crystal	symmetry	case	method	remark	result
gaseous WF2Cl4	-	name: tetrachlorodifluorotungsten	ωB97M-V//ωB97X-D3(BJ)	-	Cl 3p character of the orbital vacated on vertical ionization 100 %; RMS radius of the orbital vacated by vertical ionization 2.3 Å
otherwise H-terminated Si(110)	-	reaction AsH3(g) → AsH2* + H* (dissociative adsorption) at two bonded surface atoms (bare Ge and bare Ge), 1.25 nm² cell	HSE06-D3(BJ)//r2SCAN+rVV10 with a ωB97M-V cluster correction	r2SCAN+rVV10 missed its lab check on barriers	forward reaction barrier from the adsorbed state 0.93 eV; E_TS − E(separated reactants) 0.17 eV; reverse activation barrier E_a(rev) 2.17 eV
gaseous Al(iPr)2⁺	-	singlet, cation of: diisopropylaluminium	ωB97X-D3(BJ)	-	centre-to-ligand Al–C distance 1.936 Å; carbon–aluminum–carbon angle 177 °
gaseous SO2I2	-	name: diiododioxosulfur	B2GP-PLYP-D3(BJ)//ωB97X-D3(BJ)	not checked against measurements	vertical IP 9.89 eV; AIE (cation is a loosely bound fragment complex) 7.93 eV; vertical electron affinity 2.21 eV; adiabatic electron affinity E_ea 3.44 eV; vertical electron detachment energy of the anion 4.12 eV
ZnS	F-43m	slip by 1/2[1-10] on (110)	DFT-r2SCAN	not checked against measurements	unstable SFE with out-of-plane relaxation only 1162 mJ/m²; u_max/u_slip on the γ-line, with relaxation only perpendicular to the slip plane 0.5; peak restoring shear stress from the GSFE curve, normal-only relaxation 10.52 GPa
wurtzite GaN	P63mc	Ge on Ga's site next to interstitial F, in its lowest form at each charge	DFT-r2SCAN	the pair may not be bound; not checked against measurements	relaxation volume (charge state +2, electron reservoir at the VBM) 12.3 Å^3; V_rel (q = +2, E_F = CBM) 23.7 Å^3; ∂E^f/∂ε_biax, (001) plane, tensile ε > 0, q = +2, E_F = VBM -159 meV/%; strain sensitivity of the defect formation energy under [100] uniaxial tensile stress, signed minimum over orientations (q = +2, Fermi level at VBM) -66 meV/%; maximum strain derivative of the defect formation energy over orientations, uniaxial tension along [100], charge state +2, Fermi level at the VBM -38 meV/%
C2H6 adsorbed on the Co/Si-terminated CoSi2(110) surface	-	-	rev-vdW-DF2	-	ΔE_ZPE upon adsorption 0 eV; net charge of the adsorbed species by Bader analysis -0.01 e; work function change upon adsorption at one adsorbate per 1.21 nm² -0.22 eV; harmonic ν_max of the adsorbate 3017 1/cm
(Ga, H) co-doped anatase TiO2 (1 Ga_Ti + 1 H_i in 16 f.u.)	-	lowest arrangement found, stress-free, space group P1, the ideal anatase cell's axes a ≤ b	DFT (LDA)	not checked against measurements; includes local shifts around the defects	average a-axis polar displacement of titanium atoms 0.009 Å; mean Ti polar displacement along the b axis 0.006 Å; mean Ti polar displacement ⟨u_c⟩ 0.014 Å; ionic polarization P_ion (nominal charges) 2.1 μC cm⁻²
InGaZnO4 in the amorphous state	-	O atom (bonded to 1 In, 2 Ga and 1 Zn at 1.89 to 2.18 Å), defect-free, quenched sample 6	r2SCAN with semicore states	such values missed their lab check; a learned potential made the glass	¹⁷O C_Q 2.21 MHz
reaction Pt(CH3C(O)CHC(CH2)O)* → Pt* + CH3C(O)CHC(CH2)O* on Si-terminated PtSi(011) (axes b < a < c)	-	-	r2SCAN+rVV10//rev-vdW-DF2	this method puts whole depositions too far uphill	reaction energy relative to isolated adsorbed species, without coadsorbate interactions -0.14 eV
orthorhombic IrSi(1 0 2) slab	Pnma	outer planes as cut: Si/Ir/Si/Si at depths of 0.0/0.3/0.4/0.7 Å, axes: 5.6 × 3.3 × 6.3 Å	optB88-vdW//rev-vdW-DF2	not checked against measurements	surface energy γ (at mid-range chemical potentials) 2.18 J m-2
clean Si(001)-(2×1) with a single subsurface Sn dopant atom just under the site	-	reaction GeH4(g) → GeH3* + H* (dissociative adsorption) at the two atoms of one dimer (bare Si and bare Si), 2.36 nm² cell	r2SCAN+rVV10	-	Ge-Si internuclear distance across the new bond in the optimized product structure 2.37 Å; H-Si internuclear distance across the new bond in the optimized product structure 1.49 Å